First-principles data

formula & space group & case & method & result \\
\hline
RhCo5Ni4 & P1 & Pd substituting for Ni (site 2 of 4), 1 in 12 & HSEsol & D(E) averaged from about 0.4 eV below to about 0.4 eV above E$_F$ 0.319 states/eV per atom; spin polarization near the Fermi level -37.88 %; net spin magnetization integrated over the cell 42.92 μ_B; maximum site-projected spin moment 2.270 μ_B \\
cubic PdNiSb & F-43m, no. 216 & germanium replacing antimony (GeSb), 1 out of 8 & PET-MAD-S 1.6 (machine-learned potential) & ΔE$_{sub}$ 0.5 eV \\